Computed values

| crystal | space group | case | method | remark | result |
|---|---|---|---|---|---|
| beryllium-doped cubic BN (space group F-43m), 6.25% B-site substitution, 5.3×10²¹ cm⁻³ | - | neutral dopants arranged periodically, cell fixed to the undoped r2SCAN cell | r2SCAN meta-GGA | not checked against measurements | change in Fermi level penetration into the valence band caused by the spin–orbit interaction (undoped host, rigid-band model, matched hole concentration) 0.007 eV |
| fluorinated bixbyite In2O3(111), with 3.4 F per nm² | - | ligand transfer F* + SiBr4 → Br* + SiFBr3, which hands Br to a top In atom (originally bonded to 3 O and 3 F), 1.78 nm² cell | transition-state theory on rev-vdW-DF2//r²SCAN+rVV10 | r2SCAN+rVV10 missed its lab check on barriers; a higher saddle may lie on the way; a lower path may exist; the barrier may be largely the molecule's release from another site; the reagent may bind far more strongly at the surface's O | log10(k/s⁻¹) from the adsorbed state at 150 °C 0.7; log10(k/s⁻¹) from the adsorbed state at 250 °C 3.1; log10(k/s⁻¹) from the adsorbed state at 350 °C 4.7 |
| α-Al₂O₃ | No. 167 | Ca(Al)–Cuᵢ pair, charge +2, spin 1, about C1 symmetry, nucleus: Ca with 6 O at 2.05 to 2.33 Å, part of the defect, 3.88 Å from the atom with the most spin | r²SCAN on HSE06 geometries | - | C_Q(⁴³Ca) -4.48 MHz; ∫(ρ↑ − ρ↓) dV over the atom's Voronoi cell 0.002 electrons |
| near-interfacial As vacancy in the HfO₂/GaAs(001) heterostructure (Ga-terminated substrate) | - | GaAs side of interface 1 (upper cation-terminated (001) face, against HfO₂), 4.7 Å deep, coordinated by 4 Ga | HISS | one site in one model; a metastable level in HSE06; the defect moves or rebonds away from this site; not converged with the cell's size; the same calculation in HSE06 missed its lab check | E(-1/-2) − E_V, with E_V of GaAs 1.50 eV; E(-2/-3) − E_V, with E_V of GaAs 0.88 eV |
| AlI₃* → AlI₂* + I* on NiAl(110) (Al/Ni-terminated) with 1.2 nm⁻² of preadsorbed N,N'-diisopropylacetamidinate | - | 1.64 nm² cell, iPr-amd: N,N'-diisopropylacetamidinate | harmonic transition-state theory on rev-vdW-DF2 | this method missed its lab check on clean surfaces' barriers; a bond is so stretched that an adsorbate may be little more than its pieces; an adsorbed state may be short-lived; it may split as it lands; no saddle was found on the path; may be too fast, as any rise to the separated fragments isn't counted | 200 °C forward rate constant, log10(k/s⁻¹) 13.0; 300 °C forward rate constant, log10(k/s⁻¹) 13.1; 400 °C forward rate constant, log10(k/s⁻¹) 13.1 |
| Ce-doped antipolar orthorhombic Pbca ZrO₂ with 12.5% of the cation sites occupied by Ce | - | on a (111) polar-phase template at 0% epitaxial strain, in its own energetically favored orientation, one Zr₂₈Ce₄O₆₄ quasirandom configuration | r2SCAN meta-GGA | not checked against measurements | minimum pseudocubic lattice parameter 5.115 Å; intermediate edge length of the pseudocubic cell 5.156 Å; longest pseudocubic lattice parameter 5.309 Å |
| ordered inverse spinel O₄SnZn₂ | No. 91 | Zr(Zn) defect, at the 4a Wyckoff position, CN = 6 (O), d_avg = 2.13 Å, Δμ_i = 0 for all exchanged species, referenced to the pure elements | r²SCAN with HSE06 band edges | not checked against measurements | midgap formation energy -6.21 eV; preferred defect charge q with the electron chemical potential at mid-gap 2 e |
| the reaction Ir(CH2CHCHCH)* → Ir* + CH2CHCHCH* on Ir(100) | - | - | optB88-vdW//rev-vdW-DF2 | the same calculation in rev-vdW-DF2 missed its lab check | E_TS − E_IS, with the adsorbed reactant as initial state 0.69 eV |
| CN₄Si₂ | No. 41 | Er(Si) defect | DD-RSH-CAM | this method missed its lab check | q_max (stable charge states) 3 e; lower end of the stable charge-state range -1 e |
| gas-phase dissociative electron attachment e⁻ + SbMe2(tBu) → SbMe2⁻ + tBu | - | - | B2GP-PLYP-D3(BJ)//ωB97X-D3(BJ) | not checked against measurements | minimum energy thermochemically required for the reaction at 0 K 1.36 eV |
| HfCp(NMe2)3 adsorbed on bare TiN(111), ending in Ti | - | molecularly adsorbed at 0.68 per nm² | r²SCAN+rVV10 | partly dissociated, with a bond stretched by over 18%; may include a change of the slab's magnetic state; the slab's magnetism is unchecked; the slab's magnetism is probably much exaggerated; at best metastable, as a reacted form is lower in r2SCAN+rVV10 | largest Δd(Hf-N) on adsorption 0.150 Å |
| the gas-phase ligand exchange TiH2Cl2 + AlH3 → TiH3Cl + AlH2Cl | - | - | PW6B95-D3(BJ)//ωB97X-D3(BJ) | not checked against measurements | molar reaction enthalpy Δ_rH at T = 298 K 46.1 kJ/mol |